Simulation summary

Q: What does ωB97M-V//PBE0-D3(BJ) give for the gas-phase reaction MgCl → Mg + Cl (remark: not checked against measurements)?
A: The bond strength as the dissociation enthalpy at T = 298 K is 299.9 kJ mol⁻¹, the free energy change ΔG for the reaction at 298 K, 1 bar is 276 kJ mol⁻¹, the free energy change ΔG for the reaction at 500 K, 1 bar is 259 kJ mol⁻¹ and the free energy change ΔG for the reaction at 700 K, 1 bar is 242 kJ mol⁻¹.

Q: What does ωB97M-V//PBE0-D3(BJ) give for the gas-phase reaction SiH3Et → SiH3 + Et?
A: The bond strength as the dissociation enthalpy at T = 298 K is 357.7 kJ mol⁻¹, the free energy change ΔG for the reaction at 298 K, 1 bar is 306 kJ mol⁻¹, the free energy change ΔG for the reaction at 500 K, 1 bar is 270 kJ mol⁻¹ and the free energy change ΔG for the reaction at 700 K, 1 bar is 235 kJ mol⁻¹.

Task: estimate the PBE0-D3(BJ) result for the gas-phase reaction InCl3(NMe3) → InCl3 + NMe3 (remark: this method missed its lab check).
Answer: bond strength as the dissociation enthalpy at T = 298 K 144.6 kJ mol⁻¹ and ΔS(298 K, 1 bar) for the reaction 167 J/(mol K)

Q: What does CCSD(T)//PBE0-D3(BJ) give for the gas-phase reaction MnBr(CO)5 → MnBr(CO)4 + CO?
A: The bond strength as the dissociation enthalpy at T = 298 K is 121.2 kJ mol⁻¹.

Q: What does ωB97M-V//PBE0-D3(BJ) give for the gas-phase reaction SnMe2(OMe)2 → SnMe(OMe)2 + Me?
A: The bond strength as the dissociation enthalpy at T = 298 K is 286.8 kJ mol⁻¹, the free energy change ΔG for the reaction at 298 K, 1 bar is 238 kJ mol⁻¹, the free energy change ΔG for the reaction at 500 K, 1 bar is 204 kJ mol⁻¹ and the free energy change ΔG for the reaction at 700 K, 1 bar is 169 kJ mol⁻¹.

Task: estimate the ωB97M(2)//PBE0-D3(BJ) result for the gas-phase reaction Li(dmae) → Li + dmae (dmae: 2-dimethylaminoethoxo) (remark: not checked against measurements).
Answer: bond strength as the dissociation enthalpy at T = 298 K 412.6 kJ mol⁻¹

Task: estimate the PBE0-D3(BJ) result for the gas-phase reaction AsHMe2 → AsMe2 + H.
Answer: bond strength as the dissociation enthalpy at T = 298 K 292.4 kJ mol⁻¹ and ΔS(298 K, 1 bar) for the reaction 114 J/(mol K)

Task: estimate the r2SCAN-D4//PBE0-D3(BJ) result for the gas-phase reaction ZnHBr → ZnBr + H.
Answer: bond strength as the dissociation enthalpy at T = 298 K 323.1 kJ mol⁻¹

Q: What does CCSD(T)//PBE0-D3(BJ) give for the gas-phase reaction BMe2Et → BMeEt + Me (remark: not checked against measurements)?
A: The bond strength as the dissociation enthalpy at T = 298 K is 428.8 kJ mol⁻¹.

Q: What does PBE0-D3(BJ) give for the gas-phase reaction GaMe2F → GaMeF + Me (remark: not checked against measurements)?
A: The bond strength as the dissociation enthalpy at T = 298 K is 305.4 kJ mol⁻¹ and the ΔS(298 K, 1 bar) for the reaction is 154 J/(mol K).

Q: What does CCSD(T)//PBE0-D3(BJ) give for the gas-phase reaction Ni(vtms)(CO)3 → Ni(CO)3 + SiMe3(vinyl) (vtms: vinyltrimethylsilane)?
A: The bond strength as the dissociation enthalpy at T = 298 K is 99.3 kJ mol⁻¹.

Q: What does CCSD(T)//PBE0-D3(BJ) give for the gas-phase reaction WOF4(NH3) → WOF4 + NH3?
A: The bond strength as the dissociation enthalpy at T = 298 K is 107.5 kJ mol⁻¹.

Task: estimate the ωB97M-V//PBE0-D3(BJ) result for the gas-phase reaction CrCp(CO)2(NO) → Cr(CO)2(NO) + Cp (remark: not checked against measurements; the functionals disagree widely; spin-contaminated).
Answer: bond strength as the dissociation enthalpy at T = 298 K 404.1 kJ mol⁻¹, free energy change ΔG for the reaction at 298 K, 1 bar 331 kJ mol⁻¹, free energy change ΔG for the reaction at 500 K, 1 bar 281 kJ mol⁻¹ and free energy change ΔG for the reaction at 700 K, 1 bar 231 kJ mol⁻¹

Q: What does CCSD(T)//PBE0-D3(BJ) give for the gas-phase reaction Zn(OMe)2 → Zn(OMe) + OMe (remark: not checked against measurements)?
A: The bond strength as the dissociation enthalpy at T = 298 K is 358.7 kJ mol⁻¹.

Q: What does ωB97M(2)//PBE0-D3(BJ) give for the gas-phase reaction Te(NCO)2 → Te(NCO) + NCO (remark: not checked against measurements)?
A: The bond strength as the dissociation enthalpy at T = 298 K is 251.8 kJ mol⁻¹.

Task: estimate the ωB97M(2)//PBE0-D3(BJ) result for the gas-phase reaction SiH2Et2 → SiH2Et + Et.
Answer: bond strength as the dissociation enthalpy at T = 298 K 365.0 kJ mol⁻¹

Task: estimate the ωB97M-V//PBE0-D3(BJ) result for the gas-phase reaction La(guan)3 → La(guan)2 + guan (guan: N,N'-diisopropyl-2-dimethylamidoguanidinato) (remark: not checked against measurements; the functionals disagree widely).
Answer: bond strength as the dissociation enthalpy at T = 298 K 493.5 kJ mol⁻¹, free energy change ΔG for the reaction at 298 K, 1 bar 422 kJ mol⁻¹, free energy change ΔG for the reaction at 500 K, 1 bar 370 kJ mol⁻¹ and free energy change ΔG for the reaction at 700 K, 1 bar 318 kJ mol⁻¹

Task: estimate the ωB97M-V//PBE0-D3(BJ) result for the gas-phase reaction ZrCl4(SMe2) → ZrCl4 + Me2S (remark: not checked against measurements).
Answer: bond strength as the dissociation enthalpy at T = 298 K 74.4 kJ mol⁻¹, free energy change ΔG for the reaction at 298 K, 1 bar 29 kJ mol⁻¹, free energy change ΔG for the reaction at 500 K, 1 bar -3 kJ mol⁻¹ and free energy change ΔG for the reaction at 700 K, 1 bar -34 kJ mol⁻¹

Q: What does ωB97M-V//PBE0-D3(BJ) give for the gas-phase reaction SiFCl3 → SiFCl2 + Cl?
A: The bond strength as the dissociation enthalpy at T = 298 K is 475.1 kJ mol⁻¹, the free energy change ΔG for the reaction at 298 K, 1 bar is 430 kJ mol⁻¹, the free energy change ΔG for the reaction at 500 K, 1 bar is 399 kJ mol⁻¹ and the free energy change ΔG for the reaction at 700 K, 1 bar is 369 kJ mol⁻¹.

Task: estimate the CCSD(T)//PBE0-D3(BJ) result for the gas-phase reaction SiCl2(NHMe2) → SiCl2 + HNMe2 (remark: not checked against measurements).
Answer: bond strength as the dissociation enthalpy at T = 298 K 117.7 kJ mol⁻¹

Task: estimate the ωB97M-V//PBE0-D3(BJ) result for the gas-phase reaction InMeF2 → InMeF + F (remark: not checked against measurements).
Answer: bond strength as the dissociation enthalpy at T = 298 K 467.8 kJ mol⁻¹, free energy change ΔG for the reaction at 298 K, 1 bar 423 kJ mol⁻¹, free energy change ΔG for the reaction at 500 K, 1 bar 392 kJ mol⁻¹ and free energy change ΔG for the reaction at 700 K, 1 bar 361 kJ mol⁻¹

Task: estimate the PBE0-D3(BJ) result for the gas-phase reaction Ag(dmp) → Ag + dmp (dmp: 3-dimethylaminopropyl) (remark: not checked against measurements).
Answer: bond strength as the dissociation enthalpy at T = 298 K 164.0 kJ mol⁻¹ and ΔS(298 K, 1 bar) for the reaction 141 J/(mol K)

Q: What does r2SCAN-D4//PBE0-D3(BJ) give for the gas-phase reaction Ti(OSiMe3)4 → Ti(OSiMe3)3 + OSiMe3 (remark: not checked against measurements)?
A: The bond strength as the dissociation enthalpy at T = 298 K is 492.0 kJ mol⁻¹.

Q: What does PBE0-D3(BJ) give for the gas-phase reaction VCl3(OtBu) → VCl3 + OtBu (remark: not checked against measurements)?
A: The bond strength as the dissociation enthalpy at T = 298 K is 317.1 kJ mol⁻¹ and the ΔS(298 K, 1 bar) for the reaction is 178 J/(mol K).

Q: What does ωB97M-V//PBE0-D3(BJ) give for the gas-phase reaction Cr(CO)6 → Cr(CO)5 + CO (remark: this method missed its lab check)?
A: The bond strength as the dissociation enthalpy at T = 298 K is 162.0 kJ mol⁻¹, the free energy change ΔG for the reaction at 298 K, 1 bar is 110 kJ mol⁻¹, the free energy change ΔG for the reaction at 500 K, 1 bar is 74 kJ mol⁻¹ and the free energy change ΔG for the reaction at 700 K, 1 bar is 39 kJ mol⁻¹.

Q: What does ωB97M(2)//PBE0-D3(BJ) give for the gas-phase reaction SbH2Me → SbH2 + Me?
A: The bond strength as the dissociation enthalpy at T = 298 K is 243.6 kJ mol⁻¹.

Task: estimate the r2SCAN-D4//PBE0-D3(BJ) result for the gas-phase reaction SbMe2(nPr) → SbMe2 + nPr.
Answer: bond strength as the dissociation enthalpy at T = 298 K 212.9 kJ mol⁻¹

Q: What does CCSD(T)//PBE0-D3(BJ) give for the gas-phase reaction ScF3 → ScF2 + F (remark: not checked against measurements)?
A: The bond strength as the dissociation enthalpy at T = 298 K is 666.4 kJ mol⁻¹.

Q: What does PBE0-D3(BJ) give for the gas-phase reaction ZnH(OtBu) → Zn(OtBu) + H?
A: The bond strength as the dissociation enthalpy at T = 298 K is 324.5 kJ mol⁻¹ and the ΔS(298 K, 1 bar) for the reaction is 113 J/(mol K).

Task: estimate the r2SCAN-D4//PBE0-D3(BJ) result for the gas-phase reaction GeMe3(tBu) → GeMe3 + tBu.
Answer: bond strength as the dissociation enthalpy at T = 298 K 266.3 kJ mol⁻¹

Q: What does ωB97M(2)//PBE0-D3(BJ) give for the gas-phase reaction Zr(OMe)3(SMe) → Zr(OMe)3 + SMe (remark: not checked against measurements)?
A: The bond strength as the dissociation enthalpy at T = 298 K is 350.6 kJ mol⁻¹.

Q: What does ωB97M-V//PBE0-D3(BJ) give for the gas-phase reaction WCl4(NH2)2 → WCl3(NH2)2 + Cl?
A: The bond strength as the dissociation enthalpy at T = 298 K is 186.4 kJ mol⁻¹, the free energy change ΔG for the reaction at 298 K, 1 bar is 143 kJ mol⁻¹, the free energy change ΔG for the reaction at 500 K, 1 bar is 112 kJ mol⁻¹ and the free energy change ΔG for the reaction at 700 K, 1 bar is 81 kJ mol⁻¹.